Computed values

| compound | space group | case | functional | remark | result |
|---|---|---|---|---|---|
| SnIn | P-6m2, #187 | Cd$_\text{In}$, 1 of 18 replaced | HISS | doubtful | DOS near E$_F$ (about ±0.4 eV) 0.414 states/eV per atom |
| MgLa2Pt3Zn4 | P-4m2 | neutral Zn interstitial, 30-atom cell | GGA-PBEsol | - | DOS near E$_F$ (about ±0.4 eV) 0.502 states/eV per atom |
| Sn$_4$GaAu$_5$ | P1, #1 | - | r2SCAN meta-GGA | - | DOS near E$_F$ (about ±0.4 eV) 0.384 states/eV per atom |
| GaCo$_3$Sc$_2$ | R-3m, #166 | Zr$_\text{Sc}$, 1 of 8 replaced | DFT-LDA | - | DOS near E$_F$ (about ±0.4 eV) 1.191 states/eV per atom |
| Si$_3$CGe$_2$ | P3m1, #156 | As$_\text{Ge}$ (site 1 of 2), 1 of 8 replaced | GFN1-xTB (tight binding) | - | DOS near E$_F$ (about ±0.4 eV) 0.134 states/eV per atom |
| SnCu$_2$Au$_2$Sb | I4mm, #107 | - | GGA-PBEsol | - | DOS near E$_F$ (about ±0.4 eV) 0.332 states/eV per atom |
| Sn$_2$GaInBa$_3$ | Imm2, #44 | - | r2SCAN meta-GGA | - | DOS near E$_F$ (about ±0.4 eV) 0.375 states/eV per atom |
| Ir$_4$Mo$_{11}$La | Immm, #71 | dopants close together | GGA-PBEsol | doubtful: the cell's symmetry or starting geometry may have kept it from a lower structure | DOS near E$_F$ (about ±0.4 eV) 1.128 states/eV per atom; defect pairing energy (negative when pairing is favourable) -0.698 eV |
| Zn$_9$Pt$_2$Y$_3$ | C2/m, #12 | v$_\text{Zn}^{×}$ (8-fold site), 28-atom simulation cell | HSE06 hybrid DFT | - | DOS near E$_F$ (about ±0.4 eV) 0.401 states/eV per atom |
| SnTiZr$_2$ | P4/mmm, #123 | Ti$_\text{Sn}^{×}$, 32-atom simulation cell | r2SCAN meta-GGA | - | DOS near E$_F$ (about ±0.4 eV) 1.131 states/eV per atom |
| ζ′-SnAu$_5$ | - | Ir$_\text{Au}$ (next to 10 Au and 2 Sn), 1 of 20 replaced | vdW-DF-cx | doubtful | DOS near E$_F$ (about ±0.4 eV) 0.350 states/eV per atom |
| Al$_4$Ag$_8$Y | C2/m, #12 | - | r2SCAN meta-GGA | - | DOS near E$_F$ (about ±0.4 eV) 0.321 states/eV per atom |
| TiMoSi2C4 | P3m1 | - | GGA-PBEsol | - | DOS near E$_F$ (about ±0.4 eV) 0.356 states/eV per atom |
| AuHf$_4$GeN$_2$ | P-6m2, #187 | - | GGA-PBEsol | - | DOS near E$_F$ (about ±0.4 eV) 0.397 states/eV per atom |
| Zr3HfTi2Pd6 | Cmmm | - | r2SCAN+SOC | - | DOS near E$_F$ (about ±0.4 eV) 0.922 states/eV per atom; alloy formation enthalpy from the P4/mmm parent compounds ZrTiPd$_2$ and ZrHfPd$_2$ 2.691 meV per atom |
| Au5Cu7 | C2/m | neutral Au vacancy (next to 2 Au and 10 Cu), 36-atom cell | r2SCAN meta-GGA | - | DOS near E$_F$ (about ±0.4 eV) 0.293 states/eV per atom |
| Al$_5$Ni$_4$Ru | P4/m, #83 | v$_\text{Al}^{×}$ (14-fold site), 30-atom simulation cell | r2SCAN meta-GGA | - | DOS near E$_F$ (about ±0.4 eV) 0.461 states/eV per atom |
| Cu$_2$Pt$_7$Ba$_3$ | R-3m, #166 | - | WC | - | DOS near E$_F$ (about ±0.4 eV) 0.448 states/eV per atom |
| Sc$_4$Y$_2$Ge$_3$O$_2$ | I4/mmm, #139 | v$_\text{Y}^{×}$, 33-atom simulation cell | DFT-LDA | - | DOS near E$_F$ (about ±0.4 eV) 0.428 states/eV per atom |
| Ga$_5$Co$_4$Ca$_2$Ge | Cm, #8 | dopants close together | DFT-LDA | - | DOS near E$_F$ (about ±0.4 eV) 0.649 states/eV per atom |
| V2Te | P4/nmm | I substituting for Te, 1 in 8 | r2SCAN+D3(BJ) | - | DOS near E$_F$ (about ±0.4 eV) 0.784 states/eV per atom |
| W$_2$TiZrSi$_8$ | C222, #21 | - | WC | - | DOS near E$_F$ (about ±0.4 eV) 0.318 states/eV per atom |
| InCu$_3$Au$_4$ | C2/m, #12 | Cu$_\text{In}^{×}$, 32-atom simulation cell | r2SCAN meta-GGA | - | DOS near E$_F$ (about ±0.4 eV) 0.307 states/eV per atom |
| Ca3YHf2As6 | C2/m | - | MS0 | - | DOS near E$_F$ (about ±0.4 eV) 0.267 states/eV per atom |